{"formula": "BeO", "sg": "P63mc, no. 186", "case": "(0001) I2 intrinsic stacking fault, 3% out-of-plane tensile strain, with work against the resulting constant stress counted in the energy, periodic array with 50 Å spacing", "xc": "TASK on r²SCAN geometries", "remark": "not checked against measurements", "theoretical band gap of the unfaulted crystal [eV]": 9.532}
{"formula": "Ge", "sg": "Fd-3m", "case": "coherent twin boundary on (111), under 2% tensile biaxial strain in the plane, repeated every 36 Å", "xc": "HSE06 on r²SCAN geometries", "remark": "not checked against measurements; the cell has little or no gap", "theoretical band gap of the unfaulted crystal [eV]": 0.238}
{"formula": "AlAs", "sg": "F-43m, no. 216", "case": "coherent (111) twin boundary, rotational twin, in-plane biaxial tension, ε = +2%, periodic array with 36 Å spacing", "xc": "HSE06 on r²SCAN geometries", "remark": "not checked against measurements", "theoretical band gap of the unfaulted crystal [eV]": 1.967}
{"formula": "SiC", "sg": "P63mc, no. 186", "case": "(10-10) IDB*, repeat distance 30 Å", "xc": "r2SCAN", "remark": "not checked against measurements", "theoretical band gap of the unfaulted crystal [eV]": 2.659}
{"formula": "InP", "sg": "F-43m, no. 216", "case": "coherent (111) twin boundary, rotation twin, +3% strain along the plane normal (tension positive), mechanical work at that constant stress taken into account, period 35 Å", "xc": "HSE06 on r²SCAN geometries", "remark": "not checked against measurements", "theoretical band gap of the unfaulted crystal [eV]": 1.088}
{"formula": "GaAs", "sg": "P63mc", "case": "extrinsic stacking fault on (0001), repeated every 56 Å", "xc": "HSE06 on r²SCAN geometries", "theoretical band gap of the unfaulted crystal [eV]": 1.354}
{"formula": "AlP", "sg": "F-43m, no. 216", "case": "(111) extrinsic stacking fault, repeat distance 51 Å", "xc": "HSE06 on r²SCAN geometries", "theoretical band gap of the unfaulted crystal [eV]": 2.281}